According to r²SCAN, MgGa2SiAs4 (I-42m) has a shear modulus μ of 39 GPa and a modulus of elasticity of 99 GPa.

According to r²SCAN, Rb3Y2ScSe3S3 (Cm) has a shear modulus μ of 27 GPa and a modulus of elasticity of 68 GPa.

At the r²SCAN level, Sc3ReOs2Ge2B (Amm2) shows a shear modulus μ of 104 GPa and a modulus of elasticity of 263 GPa.

According to r²SCAN, Bi4Ta6Nb12O13 (P4/mmm) has a shear modulus μ of 81 GPa and a modulus of elasticity of 207 GPa.

According to r²SCAN, AgHg2GaS4 (I-42m) has a shear modulus μ of 17 GPa and a modulus of elasticity of 46 GPa.

According to r2SCAN+rVV10, AgMg2InSe4 (Cm) has a shear modulus μ of 14 GPa and a modulus of elasticity of 38 GPa.

At the r2SCAN+rVV10 level, Sr6CoAl2Ta3O18 (Immm) shows a shear modulus μ of 123 GPa and a modulus of elasticity of 305 GPa.

At the r²SCAN level, MgMo2N3 (P63/mmc) shows a shear modulus μ of 182 GPa and a modulus of elasticity of 450 GPa.

At the r²SCAN level, beta-platinum dioxide (Pnnm) shows a shear modulus μ of 99 GPa and a modulus of elasticity of 261 GPa.

At the r2SCAN+rVV10 level, ruthenium dioxide (Pbcn) shows a shear modulus μ of 98 GPa and a modulus of elasticity of 261 GPa.

According to r2SCAN+rVV10, Y2ZnGaGeAsO2 (R3m) has a shear modulus μ of 53 GPa and a modulus of elasticity of 134 GPa.

At the r2SCAN+U level, alpha-vanadyl sulfate (P4/n) shows a shear modulus μ of 49.3 GPa and a modulus of elasticity of 112 GPa.